At the DFT (PBEsol) level, ordered TaAs1.25P0.75 (P1, #1) shows an E_form of -0.60 eV atom⁻¹. According to HSE06 hybrid DFT, Ag2 Ba1 Ca1 Sn2 (Imm2, #44) has an E_form of -0.54 eV atom⁻¹. At the DFT (PBEsol) level, Mo3 Nb3 Pt2 (R32, #155) shows an E_form of -0.29 eV atom⁻¹. According to mBEEF, In1 N2 S1 Zr4 (P-6m2, #187) (remark: doubtful: it includes the strain energy of another functional's geometry) has an E_form of -1.46 eV atom⁻¹.